formula & symmetry & case & method & remark & result \\
\hline
one O2 molecule on suspended single-layer hexagonal BN with a triangular B_6N_3 vacancy whose 9 edge atoms are singly H-passivated & - & at the equilibrium physisorption geometry & RPBE-D3(0) on r²SCAN+rVV10 geometries & - & M_tot (spin) 2 Bohr magnetons \\
β-phase Si3N4 (0001) surface with areal densities of 6.0 NH2/nm² and 6.0 NH/nm² & - & band of the antisymmetric N-H stretch of weakly hydrogen-bonded NH2 bonded to Si (6 modes per cell) at the reacting site before the step N-H* + HfBr4 → N-HfBr3* + HBr, 1.5 nm² surface cell & rev-vdW-DF2 & such values missed their lab check in r2SCAN+rVV10 & ω_harm (intensity-weighted mean) 3491 cm^-1 \\
cubic Y2O3 & Ia-3, cubic & fluorine on the oxygen site complexed with zirconium on the yttrium site (FO–ZrY), charge -1, spin 1/2, on the Y site with 6 O at a mean 2.28 Å, about C1 symmetry, nucleus: Y with 6 O at 2.24 to 2.38 Å, 3.71 Å from the atom with the most spin & DD-PBE0 on HSE06 geometries & hardly checked against measurements for such a metal; the orbital term is left out, and may be large; the isotropic part lacks core polarization & ⁸⁹Y Fermi contact coupling a_iso -21.7 MHz; ⁸⁹Y dipolar hyperfine coupling constant T (A∥ = A_iso + 2T) -2.97 MHz \\
the reaction Si2Cl6* → SiCl2SiCl3* + Cl* on Si-terminated CoSi2(111) precovered with 2.7 (EtCp) per nm² & - & 1.49 nm² cell & harmonic transition-state theory on rev-vdW-DF2 & this method missed its lab check on clean surfaces' barriers; the barrier may be too high, as the path starts above the reactants' lowest state; the layer rearranges into a higher form than its reference, and a lower one may exist; the barrier may be too low, as DFT didn't follow the whole path; may be too fast, as any rise to the separated fragments isn't counted & base-10 logarithm of the forward reaction rate constant in s⁻¹ at 200 °C -4.9; base-10 logarithm of the forward reaction rate constant in s⁻¹ at 300 °C -1.7; base-10 logarithm of the forward reaction rate constant in s⁻¹ at 400 °C 0.6; log10 of the reactive sticking coefficient at 300 °C, neglecting site blocking by the layer -15.3 \\